Simulation summary

With DFT-HSE06, we obtain for Ta6PtAg in Pm-3 (remark: doubtful: the average over energy may be far from the value at the Fermi level itself, and can even change the other way) a DOS within ~0.2 eV of E_F of 0.875 states/eV per atom.